{"compound": "trigonal V₂PdAgS₄", "space_group": "P3̄m1, no. 164", "system": "neutral antisite palladium on the sulfur sublattice (next to 1 Ag and 3 V), 32-atom simulation cell", "method": "r2SCAN", "density of states N(E) averaged over approximately EF ± 0.4 eV [states/eV per atom]": 0.418}